First-principles data

harmonic transition-state theory on rev-vdW-DF2 predicts that the elementary step CH3CH2I* ⟶ CH3CHI* + H* on a Ru(0001) surface precovered with 4-isopropyltoluene at 0.6 nm⁻² (1.59 nm² cell, cymene: p-cymene) (remark: this method missed its lab check on clean surfaces' barriers; any barrier to entering the layer is left out; only an estimate, as no saddle converged; further bonds break past the saddle) has a log10 of the reaction probability per collision from the gas (300 °C, if the layer doesn't block it) of -3.2.
harmonic transition-state theory on optB88-vdW//rev-vdW-DF2 predicts that the reaction NH3* → NH2* + H* on Ir(111) precovered with 1.2 (Cp) per nm² (1.61 nm² cell) (remark: the same calculation in rev-vdW-DF2 missed its lab check on clean surfaces' barriers; any barrier to entering the layer is left out) has a log10 of the reaction probability per collision from the gas (300 °C, if the layer doesn't block it) of -4.1.
harmonic transition-state theory on r2SCAN+rVV10//rev-vdW-DF2 gives the step SiHCl3* → SiCl3* + H* on EtCp-precovered NiSi(111) (Ni/Si termination, 1.9 EtCp nm⁻²) (1.54 nm² cell) (remark: the same calculation in rev-vdW-DF2 missed its lab check on clean surfaces' barriers; any barrier to entering the layer is left out; the saddle is mainly another motion than the bond's breaking; may be too fast, as any rise to the separated fragments isn't counted) a log10 of the reaction probability per collision from the gas (300 °C, if the layer doesn't block it) of -2.0.
harmonic transition-state theory on rev-vdW-DF2 predicts that the reaction Al(CH3CH(CH2)CH3)3* → Al(CH3CH(CH2)CH3)2* + CH3CH(CH2)CH3* on Al-terminated θ-CuAl2(001) precovered with 1.1 iPr-amd per nm² (1.83 nm² cell, iPr-amd: N,N'-diisopropylacetamidinate) (remark: this method missed its lab check on clean surfaces' barriers; the layer rearranges into a higher form than its reference, and a lower one may exist; the barrier may be far too high, as the top wasn't joined to the reactant; any barrier to entering the layer is left out; no saddle, as the path falls straight to the products; may be too fast, as any rise to the separated fragments isn't counted) has a log10 of the reaction probability per collision from the gas (300 °C, if the layer doesn't block it) of -6.5.
harmonic transition-state theory on r2SCAN+rVV10//rev-vdW-DF2 predicts that the reaction SiH3Cl* → SiH3* + Cl* on Si-terminated TaSi2(10-12) precovered with 7.9 CH3O per nm² (1.53 nm² cell) (remark: the same calculation in rev-vdW-DF2 missed its lab check on clean surfaces' barriers; the layer has a lower arrangement that the search missed; the surface itself rearranges; the search may have missed a lower arrangement of the layer; may include a further rebuilding of the surface; any barrier to entering the layer is left out; no saddle, and the path may rise further) has a log10 of the reaction probability per collision from the gas (300 °C, if the layer doesn't block it) of -2.3.
harmonic transition-state theory on RPBE//rev-vdW-DF2 gives TaF5(ads) → TaF4(ads) + F(ads) on Al3Ta(110) (Al termination, Ta precoverage 17.9 nm⁻²) (1.4 nm² cell) (remark: may be too fast, as any rise to the separated fragments isn't counted) a log10 of the reaction probability per collision from the gas (300 °C) of 0.0.
harmonic transition-state theory on optB88-vdW//rev-vdW-DF2 gives MoO2Br2(ads) → MoOBr2(ads) + O(ads) on Mo3Si(110) (Si termination, Cl precoverage 7.4 nm⁻²) (1.35 nm² cell) (remark: the same calculation in rev-vdW-DF2 missed its lab check on clean surfaces' barriers; the saddle has no imaginary mode on a rigid slab; the layer rearranges into a higher form than its reference, and a lower one may exist; may be too fast, as any rise to the separated fragments isn't counted) a log10 of the reaction probability per collision from the gas (300 °C, if the layer doesn't block it) of -1.6.
harmonic transition-state theory on RPBE//rev-vdW-DF2 gives the reaction SiH3N(CH3)2* → N(CH3)2* + SiH3* on Ru/Si-terminated CsCl-type RuSi(110) precovered with 12.3 O per nm² (0.97 nm² cell) (remark: the surface itself rearranges; counts from the reactant's rearranged layer; the top may be too high, as its layer is in a higher form than the reactant's; the search may have missed a lower arrangement of the layer; may include a further rebuilding of the surface; may be too fast, as any rise to the separated fragments isn't counted) a log10 of the reaction probability per collision from the gas (300 °C, if the layer doesn't block it) of -32.9.
harmonic transition-state theory on rev-vdW-DF2 predicts that the reaction AlH(CH3)2* → Al(CH3)2* + H* on Al/Sc-terminated Al3Sc(111) precovered with 4.3 N(CH3)2 per nm² (1.16 nm² cell) (remark: this method missed its lab check on clean surfaces' barriers; any barrier to entering the layer is left out) has a log10 of the reaction probability per collision from the gas (300 °C, if the layer doesn't block it) of 0.0.
harmonic transition-state theory on optB88-vdW//rev-vdW-DF2 gives the surface reaction CH3CH2OH_ads → CH3CH2O_ads + H_ads on Rh(111) with 3.0 × 10¹⁴ cm⁻² of preadsorbed CH2CHCH2 (1.01 nm² cell) (remark: the same calculation in rev-vdW-DF2 missed its lab check on clean surfaces' barriers; any barrier to entering the layer is left out) a log10 of the reaction probability per collision from the gas (300 °C, if the layer doesn't block it) of -2.5.
harmonic transition-state theory on rev-vdW-DF2 gives the decomposition of SiH3Cl* to SiH2Cl* + H* over silicon-terminated tetragonal WSi2(112) with preadsorbed chlorine (8.0 atoms/nm²) (1.24 nm² cell) (remark: this method missed its lab check on clean surfaces' barriers; the layer has a lower arrangement that the search missed; the surface itself rearranges; the layer rearranges into a higher form than its reference, and a lower one may exist; may include a further rebuilding of the surface) a log10 of the reaction probability per collision from the gas (300 °C, if the layer doesn't block it) of -13.0.
harmonic transition-state theory on optB88-vdW//rev-vdW-DF2 predicts that the reaction Pt(CH3)2(CO)2* → Pt(CH2)(CH3)(CO)2* + H* on Si-terminated PtSi(011) (axes b < a < c) precovered with 2.5 H per nm² (1.58 nm² cell) (remark: the same calculation in rev-vdW-DF2 missed its lab check on clean surfaces' barriers; may be too fast, as any rise to the separated fragments isn't counted) has a log10 of the reaction probability per collision from the gas (300 °C, if the layer doesn't block it) of -4.7.
harmonic transition-state theory on rev-vdW-DF2 gives SiCl4* → SiCl3* + Cl* on Si-terminated C54-TiSi2(111) with 13.2 F/nm² preadsorbed (1.36 nm² cell) (remark: this method missed its lab check on clean surfaces' barriers; the layer has a lower arrangement that the search missed; the barrier may be too high, as the path starts above the reactants' lowest state; the surface itself rearranges; counts from the reactant's rearranged layer; the top may be too high, as its layer is in a higher form than the reactant's; the search may have missed a lower arrangement of the layer; may include a further rebuilding of the surface; the layer is metastable; may be too fast, as any rise to the separated fragments isn't counted) a log10 of the reaction probability per collision from the gas (300 °C, if the layer doesn't block it) of -25.7.
harmonic transition-state theory on rev-vdW-DF2 predicts that the reaction SiH2I2* → SiHI2* + H* on Si-terminated NbSi2(10-12) precovered with 5.2 I per nm² (1.53 nm² cell) (remark: this method missed its lab check on clean surfaces' barriers; the surface itself rearranges; any barrier to entering the layer is left out) has a log10 of the reaction probability per collision from the gas (300 °C, if the layer doesn't block it) of -4.5.
harmonic transition-state theory on RPBE//rev-vdW-DF2 predicts that the reaction Al(CH3)3* → Al(CH3)2* + CH3* on Al-terminated γ-TiAl(110) precovered with 8.8 Cl per nm² (1.37 nm² cell) (remark: the layer has a lower arrangement that the search missed; the surface itself rearranges; counts from the reactant's rearranged layer; the search may have missed a lower arrangement of the layer; may include a further rebuilding of the surface; the layer is metastable; any barrier to entering the layer is left out) has a log10 of the reaction probability per collision from the gas (300 °C, if the layer doesn't block it) of -13.1.
harmonic transition-state theory on rev-vdW-DF2 gives the reaction MoO2I2* → MoOI2* + O* on Mo(321) precovered with 7.2 CO per nm² (1.11 nm² cell) (remark: this method missed its lab check on clean surfaces' barriers; the saddle has no imaginary mode on a rigid slab; the surface itself rearranges; the layer rearranges into a higher form than its reference, and a lower one may exist; may be too fast, as any rise to the separated fragments isn't counted) a log10 of the reaction probability per collision from the gas (300 °C, if the layer doesn't block it) of 0.0.
harmonic transition-state theory on RPBE//rev-vdW-DF2 predicts that the reaction Ru(chd)(CO)3* → Ru(chd)(CO)2* + CO* on Al-terminated RuAl(100) precovered with 14.9 Al per nm² (1.61 nm² cell, chd: 1,3-cyclohexadiene) (remark: the saddle has no imaginary mode on a rigid slab; the layer is metastable; may be too fast, as any rise to the separated fragments isn't counted) has a log10 of the reaction probability per collision from the gas (300 °C) of -18.2.
harmonic transition-state theory on r2SCAN+rVV10//rev-vdW-DF2 predicts that the SiHCl3* → SiHCl2* + Cl* step on IrSi(011) with Si termination, axes b < a < c, and 19.1 Ir per nm² preadsorbed (1.57 nm² cell) (remark: the same calculation in rev-vdW-DF2 missed its lab check on clean surfaces' barriers; the surface itself rearranges; the saddle is mainly another motion than the bond's breaking) has a log10 of the reaction probability per collision from the gas (300 °C) of 0.0.
harmonic transition-state theory on RPBE//rev-vdW-DF2 gives the reaction CoCp(CO)2* → CoCp(CO)* + CO* on Si-terminated CoSi2(111) precovered with 3.4 (Cp) per nm² (1.49 nm² cell) (remark: the barrier may be far too high, as the path may not begin at the reactant's lowest pose; the layer rearranges into a higher form than its reference, and a lower one may exist; the search may have missed a lower arrangement of the layer; may be too fast, as any rise to the separated fragments isn't counted) a log10 of the reaction probability per collision from the gas (300 °C, if the layer doesn't block it) of -33.0.
harmonic transition-state theory on RPBE//rev-vdW-DF2 predicts that Si3H8(ads) → SiH3SiH2(ads) + SiH3(ads) on Si-terminated MoSi2(112) (tetragonal phase) precovered with 1.8×10¹⁴ C6H6 per cm² (1.65 nm² cell) (remark: only an estimate, as no saddle converged) has a log10 of the reaction probability per collision from the gas (300 °C, if the layer doesn't block it) of -15.6.
harmonic transition-state theory on rev-vdW-DF2 gives the reaction Ni(CO)4* → Ni(CO)3* + CO* on Ni-terminated δ-Ni2Si(100) (axes b < a < c) precovered with 4.8 I per nm² (1.05 nm² cell) (remark: this method missed its lab check on clean surfaces' barriers; the saddle has no imaginary mode on a rigid slab; the layer rearranges into a higher form than its reference, and a lower one may exist; may be too fast, as any rise to the separated fragments isn't counted) a log10 of the reaction probability per collision from the gas (300 °C, if the layer doesn't block it) of 0.0.
harmonic transition-state theory on RPBE//rev-vdW-DF2 predicts that the reaction CoCp(CO)2* → Co(cyclo[CCHCHCHCH])(CO)2* + H* on Co/Si-terminated CoSi(100) precovered with 5.1 CH3 per nm² (1.56 nm² cell) (remark: may be too fast, as any rise to the separated fragments isn't counted) has a log10 of the reaction probability per collision from the gas (300 °C, if the layer doesn't block it) of -11.6.
harmonic transition-state theory on RPBE//rev-vdW-DF2 gives Ni(CH2CHCH2)2(ads) → Ni(CH2CHCH2)(CH2CHCH)(ads) + H(ads) on NiSi2(111) (Si termination, Cl precoverage 7.8 nm⁻²) (1.15 nm² cell) (remark: the surface itself rearranges; the layer rearranges into a higher form than its reference, and a lower one may exist; may be too fast, as any rise to the separated fragments isn't counted) a log10 of the reaction probability per collision from the gas (300 °C, if the layer doesn't block it) of -33.6.
harmonic transition-state theory on optB88-vdW//rev-vdW-DF2 predicts that the elementary step AlI3* → AlI2* + I* on IrAl(110) (Al/Ir termination, Cl precoverage 7.8 nm⁻²) (1.02 nm² cell) (remark: the same calculation in rev-vdW-DF2 missed its lab check on clean surfaces' barriers; the barrier may be too high, as the path starts above the reactants' lowest state; any barrier to entering the layer is left out; the saddle is mainly another motion than the bond's breaking; may be too fast, as any rise to the separated fragments isn't counted) has a log10 of the reaction probability per collision from the gas (300 °C, if the layer doesn't block it) of -4.0.